Compound, Symmetry, Functional, Remark, Average high-frequency dielectric constant, Isotropically averaged refractive index n(λ → ∞)
Cd4Zn4S3Se5, P3m1, r2SCAN meta-GGA, doubtful, 6.039, 2.458